Relaxed structures from a DFT study of the reaction Sn-O-H* + SiH3(NiPr2) → Sn-O-SiH3* + HNiPr2 (next cycle's ligand exchange; following O-H* + SnCl4 → O-SnCl3* + HCl and then O-SnCl3* + H2O → O-SnCl2(OH)* + HCl and then O-SnCl2(OH)* + H2O → O-SnCl(OH)2* + HCl and then O-SnCl(OH)2* + H2O → O-Sn(OH)3* + HCl; the grafted Sn is bonded to one O and one OH of the surface) on α-cristobalite SiO2(101) with 4.9 single silanols per nm²

They can include metastable forms, forms that only their symmetry keeps from distorting, and reference structures, such as a clean host or a free molecule. Many lattices were held, and may come from another functional. Learned potentials proposed many of the starting structures, and made any amorphous part.

A slab (6 C, 35 H, 1 N, 67 O, 33 Si and 1 Sn atoms), relaxed in r2SCAN+rVV10 with the first 40 atoms held:
143
Lattice="12.8567 0 0 -2.0524 12.6918 0 0 0 27.5" pbc="T T F"
H 7.08 2.814 6
H 3.353 5.987 6
H -0.375 9.16 6
H 8.755 12.333 6
H 1.73 0.184 6.474
H 10.859 3.357 6.474
H 7.132 6.53 6.474
H 3.405 9.703 6.474
O 5.86 1.102 7.332
O 2.133 4.275 7.332
O 11.262 7.448 7.332
O 7.535 10.621 7.332
Si 6.589 2.542 7.355
Si 2.862 5.715 7.355
Si -0.866 8.888 7.355
Si 8.264 12.061 7.355
Si 2.254 0.294 7.843
O 9.266 0.518 7.774
Si 11.383 3.467 7.843
O 5.539 3.691 7.774
Si 7.656 6.64 7.843
O 1.812 6.864 7.774
Si 3.929 9.813 7.843
O 10.942 10.037 7.774
O 0 2.816 7.898
O 9.129 5.989 7.898
O 5.402 9.162 7.898
O 1.675 12.335 7.898
Si 5.232 0.017 8.345
O 2.383 1.84 8.29
Si 1.505 3.19 8.345
O 11.512 5.013 8.29
Si 10.634 6.363 8.345
O 7.785 8.186 8.29
Si 6.907 9.536 8.345
O 4.058 11.358 8.29
O 7.806 2.577 8.414
O 4.078 5.75 8.414
O 0.351 8.923 8.414
O 9.48 12.096 8.414
Si 5.38 4.895 8.844
Si 9.107 1.72 8.851
O 10.409 2.675 8.868
O 6.68 5.852 8.866
Si 1.65 8.064 8.85
O 2.953 9.021 8.868
Si 10.78 11.238 8.852
O -0.773 12.194 8.867
O 5.221 0.648 9.84
O 1.545 3.827 9.826
O 10.641 7.011 9.824
O 6.934 10.159 9.833
O 8.924 1.136 10.349
O 5.202 4.299 10.331
O 1.45 7.461 10.335
O 10.578 10.66 10.345
O 0.111 2.141 11.23
Si 4.586 0.4 11.304
Si 0.886 3.564 11.27
O 9.219 5.352 11.265
Si 9.996 6.774 11.283
O 5.454 8.539 11.298
Si 6.288 9.922 11.286
O 1.784 11.661 11.298
O -0.149 4.756 11.608
O 8.985 7.978 11.648
O 5.292 11.159 11.611
O 3.574 1.59 11.716
Si 5.711 4.535 11.848
Si 9.445 1.36 11.867
Si 1.96 7.647 11.86
Si -1.747 10.845 11.865
O -0.286 10.189 12.041
O 10.907 0.72 12.097
O 7.164 3.877 12.092
O 3.426 7.002 12.069
O 9.567 2.924 12.232
O 5.856 6.101 12.202
O 2.105 9.208 12.241
O -1.604 12.411 12.247
O 5.783 0.435 12.405
Si 12.456 1.086 12.354
O 2.036 3.581 12.406
Si 8.701 4.284 12.372
O 11.182 6.774 12.383
Si 4.956 7.43 12.382
O 7.445 9.946 12.413
Si 1.246 10.574 12.386
Si -0.37 5.894 12.742
Si 5.073 12.307 12.719
O 8.397 0.593 12.844
Si 3.39 2.777 12.808
O 4.635 3.808 12.804
O 0.913 6.877 12.826
Si 8.789 9.112 12.799
O 10.061 10.105 12.844
O -0.198 1.761 13.829
O 8.845 4.908 13.862
O 5.219 7.964 13.885
O 1.416 11.174 13.862
H 0.665 1.601 14.233
H 9.733 5.135 14.169
O -0.7 5.183 14.171
O 4.765 11.563 14.171
O 3.221 2.169 14.296
H -0.418 4.266 14.275
O 8.623 8.476 14.275
H 2.574 5.181 14.397
H 7.806 7.989 14.432
H 4.569 8.519 14.38
H 5.315 10.801 14.399
H 5.914 2.735 14.902
H 4.383 0.942 15.025
H 3.454 2.794 15.094
H 4.917 4.994 15.15
H 7.083 3.997 15.301
C 2.609 5.678 15.372
H 3.449 6.375 15.362
O 3.709 9.532 15.406
Sn 2.683 11.247 15.356
H 1.691 6.261 15.468
O 4.969 0.466 15.65
H 1.236 3.293 15.682
C 6.23 3.43 15.681
C 5.127 4.41 16.051
H 3.375 9.049 16.174
N 3.834 3.72 16.389
H 6.572 2.843 16.536
C 2.677 4.674 16.515
C 1.369 3.894 16.587
H 0.531 4.59 16.666
H 6.487 5.894 16.821
O 1.783 10.675 17.014
C 5.589 5.364 17.147
H 1.32 3.222 17.448
H 4.832 6.114 17.393
H 2.988 1.456 17.528
H 2.782 5.236 17.456
H 1.367 11.418 17.464
Si 3.875 2.613 17.78
H 5.243 2.151 18.067
H 5.84 4.819 18.063
H 3.352 3.335 18.972

A slab (6 C, 35 H, 1 N, 67 O, 33 Si and 1 Sn atoms), relaxed in r2SCAN+rVV10 with the first 40 atoms held:
143
Lattice="12.8567 0 0 -2.0524 12.6918 0 0 0 27.5" pbc="T T F"
H 7.08 2.814 6
H 3.353 5.987 6
H -0.375 9.16 6
H 8.755 12.333 6
H 1.73 0.184 6.474
H 10.859 3.357 6.474
H 7.132 6.53 6.474
H 3.405 9.703 6.474
O 5.86 1.102 7.332
O 2.133 4.275 7.332
O 11.262 7.448 7.332
O 7.535 10.621 7.332
Si 6.589 2.542 7.355
Si 2.862 5.715 7.355
Si -0.866 8.888 7.355
Si 8.264 12.061 7.355
Si 2.254 0.294 7.843
O 9.266 0.518 7.774
Si 11.383 3.467 7.843
O 5.539 3.691 7.774
Si 7.656 6.64 7.843
O 1.812 6.864 7.774
Si 3.929 9.813 7.843
O 10.942 10.037 7.774
O 0 2.816 7.898
O 9.129 5.989 7.898
O 5.402 9.162 7.898
O 1.675 12.335 7.898
Si 5.232 0.017 8.345
O 2.383 1.84 8.29
Si 1.505 3.19 8.345
O 11.512 5.013 8.29
Si 10.634 6.363 8.345
O 7.785 8.186 8.29
Si 6.907 9.536 8.345
O 4.058 11.358 8.29
O 7.806 2.577 8.414
O 4.078 5.75 8.414
O 0.351 8.923 8.414
O 9.48 12.096 8.414
Si 5.377 4.894 8.846
Si 1.649 8.063 8.847
Si 10.779 11.237 8.849
Si 9.11 1.72 8.852
O 10.407 2.68 8.864
O 6.679 5.851 8.864
O 2.953 9.019 8.866
O -0.773 12.19 8.865
O 5.236 0.66 9.827
O 1.549 3.846 9.813
O 10.653 7.008 9.826
O 6.909 10.158 9.837
O 5.185 4.301 10.33
O 1.44 7.457 10.328
O 10.561 10.652 10.335
O 8.962 1.134 10.355
O 0.127 2.146 11.205
O 9.191 5.366 11.245
Si 4.581 0.426 11.284
Si 0.899 3.573 11.258
Si 9.999 6.771 11.28
O 5.465 8.534 11.333
Si 6.29 9.924 11.305
O 1.811 11.668 11.282
O -0.152 4.758 11.588
O 9.001 7.987 11.638
O 3.56 1.61 11.655
O 5.292 11.152 11.667
Si 1.954 7.646 11.848
Si -1.739 10.846 11.844
Si 9.471 1.381 11.876
Si 5.678 4.508 11.854
O -0.275 10.187 11.982
O 7.147 3.865 12.072
O 3.418 6.997 12.053
O 10.934 0.768 12.161
O 9.566 2.952 12.222
O 5.831 6.075 12.229
O 2.112 9.21 12.218
O -1.594 12.411 12.214
Si 8.674 4.296 12.349
O 5.788 0.481 12.376
Si 12.503 1.106 12.358
O 2.044 3.605 12.388
O 11.168 6.738 12.399
Si 4.944 7.414 12.393
O 7.469 9.954 12.409
Si 1.251 10.576 12.35
Si -0.362 5.878 12.738
Si 5.068 12.352 12.72
O 8.408 0.615 12.839
Si 3.355 2.73 12.835
O 4.626 3.762 12.815
O 0.905 6.885 12.821
Si 8.81 9.117 12.791
O 10.087 10.103 12.841
O -0.06 1.779 13.818
O 8.796 4.928 13.843
O 1.384 11.161 13.835
O 5.179 7.928 13.912
H 0.874 1.742 14.094
H 9.677 5.181 14.146
H -0.401 4.218 14.23
O -0.637 5.154 14.174
O 4.719 11.699 14.21
O 3.133 2.123 14.281
O 8.644 8.473 14.267
H 2.698 5.083 14.407
H 7.826 7.987 14.42
H 4.571 8.56 14.358
H 5.251 10.945 14.503
H 5.977 2.516 14.719
H 4.121 1.012 14.99
H 7.228 3.693 15.142
H 5.106 4.8 15.083
H 3.679 6.231 15.335
Sn 2.622 11.318 15.337
H 3.673 2.949 15.444
C 2.81 5.572 15.378
O 3.744 9.656 15.407
C 6.358 3.151 15.518
H 1.924 6.196 15.522
O 4.719 0.547 15.651
H 1.361 3.215 15.773
C 5.333 4.182 15.953
H 3.418 9.163 16.172
H 6.684 2.51 16.338
N 3.995 3.539 16.319
C 2.874 4.565 16.516
C 1.546 3.833 16.655
H 0.743 4.568 16.739
H 6.789 5.521 16.752
O 1.755 10.668 16.993
C 5.853 5.061 17.077
H 5.163 5.866 17.34
H 1.208 11.346 17.402
H 1.502 3.193 17.54
H 3.095 5.087 17.452
H 3.042 1.371 17.632
Si 4.069 2.413 17.765
H 5.423 1.887 17.967
H 6.072 4.479 17.978
H 3.72 3.294 18.908

A slab (6 C, 35 H, 1 N, 67 O, 33 Si and 1 Sn atoms), relaxed in r2SCAN+rVV10 with the first 40 atoms held:
143
Lattice="12.8567 0 0 -2.0524 12.6918 0 0 0 27.5" pbc="T T F"
H 7.08 2.814 6
H 3.353 5.987 6
H -0.375 9.16 6
H 8.755 12.333 6
H 1.73 0.184 6.474
H 10.859 3.357 6.474
H 7.132 6.53 6.474
H 3.405 9.703 6.474
O 5.86 1.102 7.332
O 2.133 4.275 7.332
O 11.262 7.448 7.332
O 7.535 10.621 7.332
Si 6.589 2.542 7.355
Si 2.862 5.715 7.355
Si -0.866 8.888 7.355
Si 8.264 12.061 7.355
Si 2.254 0.294 7.843
O 9.266 0.518 7.774
Si 11.383 3.467 7.843
O 5.539 3.691 7.774
Si 7.656 6.64 7.843
O 1.812 6.864 7.774
Si 3.929 9.813 7.843
O 10.942 10.037 7.774
O 0 2.816 7.898
O 9.129 5.989 7.898
O 5.402 9.162 7.898
O 1.675 12.335 7.898
Si 5.232 0.017 8.345
O 2.383 1.84 8.29
Si 1.505 3.19 8.345
O 11.512 5.013 8.29
Si 10.634 6.363 8.345
O 7.785 8.186 8.29
Si 6.907 9.536 8.345
O 4.058 11.358 8.29
O 7.806 2.577 8.414
O 4.078 5.75 8.414
O 0.351 8.923 8.414
O 9.48 12.096 8.414
Si 5.377 4.893 8.847
Si 1.649 8.063 8.848
Si 10.779 11.238 8.85
Si 9.11 1.72 8.853
O 10.407 2.68 8.865
O 6.679 5.851 8.864
O 2.953 9.019 8.867
O -0.773 12.191 8.866
O 5.234 0.659 9.828
O 1.549 3.846 9.813
O 10.651 7.005 9.828
O 6.905 10.156 9.839
O 5.186 4.302 10.332
O 1.444 7.457 10.33
O 10.563 10.654 10.338
O 8.965 1.136 10.357
O 0.127 2.146 11.207
Si 4.58 0.427 11.287
Si 0.899 3.573 11.258
O 9.188 5.368 11.252
Si 9.998 6.771 11.283
O 5.464 8.535 11.343
Si 6.288 9.926 11.309
O 1.812 11.667 11.289
O -0.153 4.759 11.587
O 9.003 7.989 11.643
O 3.558 1.609 11.658
O 5.291 11.154 11.674
Si -1.738 10.848 11.847
Si 9.472 1.384 11.879
Si 5.677 4.507 11.858
Si 1.954 7.646 11.852
O -0.275 10.189 11.989
O 7.145 3.864 12.079
O 3.418 6.998 12.062
O 10.935 0.771 12.169
O 9.565 2.954 12.227
O 5.829 6.073 12.235
O 2.112 9.209 12.224
O -1.594 12.413 12.218
O 5.788 0.485 12.378
Si 12.504 1.108 12.362
O 2.043 3.607 12.388
Si 8.672 4.297 12.355
O 11.167 6.737 12.403
Si 4.945 7.413 12.401
O 7.47 9.957 12.41
Si 1.252 10.576 12.357
Si -0.362 5.876 12.74
Si 5.067 12.356 12.724
O 8.408 0.618 12.843
Si 3.352 2.73 12.838
O 4.624 3.76 12.818
O 0.904 6.884 12.823
Si 8.81 9.121 12.794
O 10.087 10.105 12.845
O -0.054 1.784 13.82
O 1.387 11.158 13.842
O 8.794 4.927 13.85
O 5.182 7.922 13.922
H 0.882 1.753 14.091
H 9.674 5.192 14.148
H -0.409 4.208 14.22
O -0.633 5.147 14.173
O 4.717 11.708 14.216
O 3.124 2.127 14.284
O 8.637 8.477 14.27
H 2.681 5.075 14.396
H 7.808 8.011 14.424
H 4.58 8.562 14.366
H 5.251 10.958 14.513
H 5.969 2.513 14.713
H 4.109 1.007 15
H 7.228 3.681 15.138
H 5.108 4.8 15.069
H 3.683 6.227 15.296
Sn 2.624 11.316 15.345
H 3.67 2.959 15.448
C 2.809 5.577 15.359
O 3.761 9.664 15.42
C 6.352 3.147 15.512
H 1.931 6.209 15.507
O 4.707 0.545 15.661
H 1.364 3.215 15.805
C 5.335 4.186 15.943
H 3.433 9.166 16.181
H 6.67 2.504 16.335
N 3.995 3.552 16.317
C 2.878 4.584 16.509
C 1.549 3.859 16.669
H 0.747 4.596 16.729
H 6.798 5.525 16.725
O 1.758 10.655 16.996
C 5.862 5.072 17.058
H 5.175 5.881 17.317
H 3.11 5.116 17.437
H 1.179 11.316 17.388
H 3.031 1.401 17.641
H 1.503 3.246 17.572
Si 4.066 2.437 17.77
H 5.417 1.902 17.972
H 6.081 4.496 17.963
H 3.726 3.327 18.908

A slab (6 C, 35 H, 1 N, 67 O, 33 Si and 1 Sn atoms), relaxed in r2SCAN+rVV10 with the first 40 atoms held:
143
Lattice="12.8567 0 0 -2.0524 12.6918 0 0 0 27.5" pbc="T T F"
H 7.08 2.814 6
H 3.353 5.987 6
H -0.375 9.16 6
H 8.755 12.333 6
H 1.73 0.184 6.474
H 10.859 3.357 6.474
H 7.132 6.53 6.474
H 3.405 9.703 6.474
O 5.86 1.102 7.332
O 2.133 4.275 7.332
O 11.262 7.448 7.332
O 7.535 10.621 7.332
Si 6.589 2.542 7.355
Si 2.862 5.715 7.355
Si -0.866 8.888 7.355
Si 8.264 12.061 7.355
Si 2.254 0.294 7.843
O 9.266 0.518 7.774
Si 11.383 3.467 7.843
O 5.539 3.691 7.774
Si 7.656 6.64 7.843
O 1.812 6.864 7.774
Si 3.929 9.813 7.843
O 10.942 10.037 7.774
O 0 2.816 7.898
O 9.129 5.989 7.898
O 5.402 9.162 7.898
O 1.675 12.335 7.898
Si 5.232 0.017 8.345
O 2.383 1.84 8.29
Si 1.505 3.19 8.345
O 11.512 5.013 8.29
Si 10.634 6.363 8.345
O 7.785 8.186 8.29
Si 6.907 9.536 8.345
O 4.058 11.358 8.29
O 7.806 2.577 8.414
O 4.078 5.75 8.414
O 0.351 8.923 8.414
O 9.48 12.096 8.414
Si 9.108 1.721 8.848
Si 1.647 8.065 8.847
O 10.408 2.678 8.867
Si 5.375 4.895 8.859
O 6.684 5.842 8.868
O 2.955 9.014 8.869
Si 10.783 11.239 8.856
O -0.774 12.198 8.864
O 5.266 0.648 9.827
O 1.541 3.858 9.809
O 10.638 6.984 9.839
O 6.936 10.145 9.837
O 8.926 1.14 10.344
O 1.404 7.469 10.329
O 5.163 4.364 10.376
O 10.61 10.674 10.359
O 0.084 2.177 11.192
Si 0.86 3.596 11.238
Si 4.608 0.389 11.275
O 9.172 5.376 11.314
Si 9.987 6.78 11.301
O 5.506 8.476 11.3
Si 6.28 9.898 11.286
O 1.785 11.666 11.266
O 3.589 1.608 11.585
O -0.163 4.794 11.581
O 9.007 8.012 11.646
O 5.255 11.116 11.586
Si 1.916 7.674 11.846
Si 9.413 1.361 11.872
Si 5.635 4.548 11.915
Si -1.738 10.894 11.887
O 3.38 7.021 12.028
O 10.892 0.775 12.124
O 7.099 3.906 12.133
O -0.279 10.264 12.126
O 2.064 9.226 12.242
O -1.625 12.469 12.245
Si 12.442 1.145 12.348
O 9.486 2.928 12.255
O 5.789 0.438 12.387
O 2.026 3.608 12.359
Si 8.64 4.297 12.4
O 5.737 6.089 12.39
O 11.155 6.751 12.424
Si 4.884 7.475 12.425
O 7.436 9.955 12.416
Si 1.274 10.635 12.43
Si 3.324 2.718 12.723
Si 5.052 12.253 12.717
O 8.381 0.549 12.816
Si -0.372 5.892 12.756
O 0.889 6.907 12.844
Si 8.793 9.146 12.796
O 10.053 10.15 12.848
O 4.602 3.719 12.869
O -0.183 1.869 13.796
O 8.765 4.889 13.912
O 5.005 8.173 13.874
O 1.555 11.288 13.852
H 0.719 1.79 14.146
O 2.96 2.049 14.15
H 6.429 2.071 14.223
H -0.479 4.178 14.182
O -0.62 5.135 14.175
H 9.617 5.259 14.175
O 4.771 11.545 14.162
O 8.631 8.49 14.269
H 4.184 8.492 14.376
H 5.281 10.747 14.353
H 7.77 8.102 14.457
H 3.427 1.267 14.559
H 2.17 8.642 14.67
H 7.997 2.513 14.899
H 4.503 5.668 15.1
C 6.967 2.257 15.154
H 4.474 3.043 15.211
O 2.895 9.037 15.17
H 6.396 4.299 15.268
H 2.401 4.366 15.428
Sn 2.445 11.019 15.627
O 4.263 0.472 15.748
H 6.99 1.332 15.737
C 6.363 3.42 15.916
N 4.875 3.157 16.152
C 4.573 5.668 16.192
C 2.617 4.174 16.482
H 5.59 5.942 16.472
H 3.906 6.456 16.551
H 3.847 11.156 16.596
H 2.232 3.187 16.736
C 4.107 4.335 16.758
O 0.863 10.8 16.795
H 8.114 4.045 16.937
H 0.623 9.875 16.9
Si 4.53 1.476 16.952
H 2.072 4.914 17.073
C 7.106 3.719 17.203
H 5.728 1.195 17.767
H 3.393 1.76 17.847
H 7.196 2.834 17.835
H 4.296 4.287 17.836
H 6.644 4.518 17.786

A slab (6 C, 35 H, 1 N, 67 O, 33 Si and 1 Sn atoms), relaxed in r2SCAN+rVV10 with the first 40 atoms held:
143
Lattice="12.8567 0 0 -2.0524 12.6918 0 0 0 27.5" pbc="T T F"
H 7.08 2.814 6
H 3.353 5.987 6
H -0.375 9.16 6
H 8.755 12.333 6
H 1.73 0.184 6.474
H 10.859 3.357 6.474
H 7.132 6.53 6.474
H 3.405 9.703 6.474
O 5.86 1.102 7.332
O 2.133 4.275 7.332
O 11.262 7.448 7.332
O 7.535 10.621 7.332
Si 6.589 2.542 7.355
Si 2.862 5.715 7.355
Si -0.866 8.888 7.355
Si 8.264 12.061 7.355
Si 2.254 0.294 7.843
O 9.266 0.518 7.774
Si 11.383 3.467 7.843
O 5.539 3.691 7.774
Si 7.656 6.64 7.843
O 1.812 6.864 7.774
Si 3.929 9.813 7.843
O 10.942 10.037 7.774
O 0 2.816 7.898
O 9.129 5.989 7.898
O 5.402 9.162 7.898
O 1.675 12.335 7.898
Si 5.232 0.017 8.345
O 2.383 1.84 8.29
Si 1.505 3.19 8.345
O 11.512 5.013 8.29
Si 10.634 6.363 8.345
O 7.785 8.186 8.29
Si 6.907 9.536 8.345
O 4.058 11.358 8.29
O 7.806 2.577 8.414
O 4.078 5.75 8.414
O 0.351 8.923 8.414
O 9.48 12.096 8.414
Si 9.108 1.721 8.849
Si 1.649 8.064 8.85
Si 10.78 11.239 8.85
O 10.408 2.676 8.866
Si 5.377 4.892 8.855
O 6.68 5.848 8.865
O 2.954 9.019 8.868
O -0.772 12.191 8.867
O 5.239 0.655 9.829
O 1.56 3.845 9.814
O 10.649 7.001 9.828
O 6.917 10.156 9.838
O 8.939 1.132 10.347
O 1.431 7.475 10.336
O 10.571 10.665 10.344
O 5.182 4.315 10.351
O 0.142 2.124 11.18
Si 0.896 3.558 11.249
Si 4.603 0.398 11.288
O 9.213 5.345 11.268
Si 10.009 6.755 11.287
O 5.499 8.49 11.308
Si 6.299 9.893 11.302
O 1.836 11.638 11.28
O -0.16 4.732 11.581
O 9.005 7.968 11.648
O 3.574 1.576 11.671
O 5.281 11.104 11.669
Si 9.466 1.362 11.863
Si 5.686 4.502 11.881
Si 1.949 7.631 11.86
Si -1.736 10.855 11.856
O 3.422 6.998 12.029
O -0.273 10.199 12.009
O 10.933 0.74 12.102
O 7.156 3.864 12.076
O 9.564 2.924 12.236
O -1.593 12.417 12.246
Si 12.487 1.106 12.338
O 5.816 6.062 12.282
O 2.091 9.188 12.28
O 5.813 0.459 12.374
O 2.043 3.581 12.386
Si 8.686 4.278 12.374
O 11.191 6.745 12.392
Si 4.94 7.414 12.397
O 7.475 9.938 12.409
Si 1.259 10.574 12.369
Si -0.364 5.849 12.738
Si 5.084 12.307 12.719
O 8.425 0.572 12.828
Si 3.359 2.733 12.8
O 4.65 3.71 12.838
O 0.923 6.827 12.818
Si 8.815 9.104 12.791
O 10.088 10.099 12.845
O -0.149 1.829 13.785
O 1.397 11.217 13.831
O 8.811 4.9 13.866
O 5.153 8 13.888
H 0.741 1.756 14.165
O 3.003 2.106 14.245
H -0.426 4.178 14.221
O -0.684 5.107 14.152
H 9.699 5.075 14.203
O 4.733 11.701 14.217
O 8.674 8.474 14.276
H 7.904 7.917 14.441
H 4.514 8.573 14.357
H 5.24 10.951 14.555
H 3.669 1.586 14.747
H -0.777 8.451 14.703
H -0.766 11.633 15.123
H 10.418 12.21 15.145
H 5.747 0.813 15.284
H 0.191 7.154 15.403
H 0.789 8.816 15.447
H 10.612 9.726 15.429
Sn 2.518 11.318 15.425
C -0.108 8.195 15.531
O 3.732 9.73 15.528
O 4.872 0.567 15.607
C -1.656 11.746 15.749
H 10.122 7.668 16.228
H 8.625 10.881 16.2
H 3.448 9.221 16.3
C 10.727 10.4 16.281
H -1.415 12.431 16.57
H 11.18 6.4 16.853
C -0.785 8.368 16.886
C 9.354 10.534 16.938
H 0.563 10.575 16.88
C 10.864 7.437 16.997
O 1.477 10.942 17.014
N -1.101 9.792 17.17
H 9.003 9.58 17.336
H -0.057 8.074 17.654
H 9.371 11.265 17.754
H 10.388 7.516 17.978
Si -1.095 10.224 18.862
H -1.185 11.696 18.981
H 0.178 9.728 19.427
H 10.645 9.63 19.651

A slab (6 C, 35 H, 1 N, 67 O, 33 Si and 1 Sn atoms), relaxed in r2SCAN+rVV10 with the first 40 atoms held:
143
Lattice="12.8567 0 0 -2.0524 12.6918 0 0 0 27.5" pbc="T T F"
H 7.08 2.814 6
H 3.353 5.987 6
H -0.375 9.16 6
H 8.755 12.333 6
H 1.73 0.184 6.474
H 10.859 3.357 6.474
H 7.132 6.53 6.474
H 3.405 9.703 6.474
O 5.86 1.102 7.332
O 2.133 4.275 7.332
O 11.262 7.448 7.332
O 7.535 10.621 7.332
Si 6.589 2.542 7.355
Si 2.862 5.715 7.355
Si -0.866 8.888 7.355
Si 8.264 12.061 7.355
Si 2.254 0.294 7.843
O 9.266 0.518 7.774
Si 11.383 3.467 7.843
O 5.539 3.691 7.774
Si 7.656 6.64 7.843
O 1.812 6.864 7.774
Si 3.929 9.813 7.843
O 10.942 10.037 7.774
O 0 2.816 7.898
O 9.129 5.989 7.898
O 5.402 9.162 7.898
O 1.675 12.335 7.898
Si 5.232 0.017 8.345
O 2.383 1.84 8.29
Si 1.505 3.19 8.345
O 11.512 5.013 8.29
Si 10.634 6.363 8.345
O 7.785 8.186 8.29
Si 6.907 9.536 8.345
O 4.058 11.358 8.29
O 7.806 2.577 8.414
O 4.078 5.75 8.414
O 0.351 8.923 8.414
O 9.48 12.096 8.414
Si 9.108 1.721 8.849
O 10.408 2.676 8.866
Si 5.376 4.892 8.853
O 6.68 5.848 8.865
Si 1.649 8.065 8.851
O 2.954 9.02 8.867
Si 10.781 11.238 8.852
O -0.773 12.193 8.866
O 5.239 0.654 9.831
O 1.548 3.845 9.814
O 10.646 7.001 9.828
O 6.915 10.167 9.832
O 8.937 1.134 10.348
O 5.179 4.307 10.345
O 1.437 7.479 10.339
O 10.584 10.662 10.348
O 0.121 2.145 11.199
Si 4.584 0.408 11.283
Si 0.881 3.576 11.252
O 9.206 5.356 11.277
Si 10.001 6.767 11.287
O 5.492 8.496 11.287
Si 6.29 9.899 11.291
O 1.804 11.655 11.277
O -0.164 4.76 11.583
O 8.995 7.983 11.633
O 3.569 1.598 11.659
O 5.267 11.109 11.659
Si 9.46 1.371 11.864
Si 5.683 4.503 11.874
Si 1.949 7.647 11.865
Si -1.744 10.861 11.867
O 3.42 7.013 12.046
O 10.922 0.744 12.115
O 7.152 3.863 12.074
O -0.28 10.212 12.054
O 9.558 2.932 12.235
O -1.603 12.427 12.241
O 5.818 6.066 12.255
O 2.093 9.208 12.268
O 5.789 0.45 12.382
Si 12.476 1.114 12.351
O 2.035 3.604 12.382
Si 8.679 4.285 12.379
O 11.181 6.767 12.392
Si 4.947 7.42 12.386
O 7.46 9.952 12.401
Si 1.256 10.589 12.38
Si -0.372 5.876 12.743
Si 5.073 12.317 12.699
O 8.408 0.583 12.825
Si 3.349 2.751 12.793
O 4.645 3.723 12.837
O 0.916 6.853 12.822
Si 8.798 9.112 12.783
O 10.069 10.107 12.846
O -0.156 1.819 13.804
O 1.445 11.237 13.837
O 8.79 4.899 13.873
O 5.196 8.01 13.868
H 0.734 1.74 14.181
O 2.992 2.117 14.233
O -0.695 5.139 14.157
H 9.67 5.101 14.218
O 4.747 11.682 14.21
H -0.406 4.222 14.251
O 8.63 8.469 14.257
H 7.843 7.933 14.412
H 4.547 8.553 14.363
H 5.273 10.921 14.497
H 3.668 1.592 14.718
H -1.053 8.643 14.738
H 10.423 12.062 15.102
H -0.871 11.225 15.171
H 0.078 7.406 15.297
Sn 2.676 11.345 15.344
H 5.746 0.962 15.382
O 4.861 0.62 15.544
C -0.342 8.386 15.532
H 0.464 9.124 15.526
O 3.742 9.663 15.456
H 10.128 9.682 15.724
C -1.723 11.563 15.767
H 9.921 7.593 16.222
H 3.432 9.183 16.236
C 10.466 10.39 16.485
H -1.367 12.308 16.488
H 11.088 6.33 16.624
H 8.514 11.327 16.557
C 10.713 7.314 16.923
C -1.012 8.343 16.904
O 1.768 10.882 17.012
C 9.225 10.856 17.243
N -1.454 9.669 17.36
H 1.184 11.563 17.367
H -0.252 8.017 17.624
H 8.733 10.015 17.738
H 10.28 7.234 17.923
H 9.479 11.598 18.009
H -0.489 11.702 18.769
Si -0.966 10.287 18.878
H 0.144 9.444 19.377
H 10.828 10.326 19.922
